Simulation summary

In-doped wurtzite CdS (P6₃mc) with In on 2.78% of the Cd sites (5.5×10²⁰ cm⁻³) (periodic array of neutral dopants, at the undoped r2SCAN+rVV10 lattice, no spin-orbit coupling) was studied in TASK on r2SCAN geometries (remark: not checked against measurements), where its number of free electrons per dopant atom equals 1.

ZnSe:I (F-43m, N_I = 3.4×10²⁰ cm⁻³, 1.56% of Se sites) (periodic array of neutral dopants, at the undoped r2SCAN lattice, no spin-orbit coupling) was studied in DFT (r2SCAN) (remark: not checked against measurements), where its number of free electrons per dopant atom equals 1.